First-principles data

Crystal; Case; Theory; Remark; Shift in Hf 4f7/2 binding energy from that of Hf with 4 N nearest neighbours in Hf(NEtMe)4 vapour [eV]; ΔBE_initial(Hf 4f7/2) vs. Hf bonded to 4 N in gaseous Hf(NEtMe)4 [eV]; Final-state (screening) contribution to the Hf 4f7/2 core-level shift relative to Hf bonded to 4 N in gaseous Hf(NEtMe)4 [eV]
amorphous HfO2 with a surface OH density of 6.7 nm⁻²; "Hf atom (in C12H33HfN4; bonded to 4 N, and to 2 O of the surface) of reacted Hf(NEtMe)4 (turned into C12H33HfN4 (with H from the slab, on O)), coverage 0.42 per nm²"; r2SCAN ΔSCF on r2SCAN+rVV10 geometries; "not checked against measurements; one small patch, and a learned potential made the glass; other products may be lower; less sure for a transition metal in a compound"; -0.43; 0.31; -0.74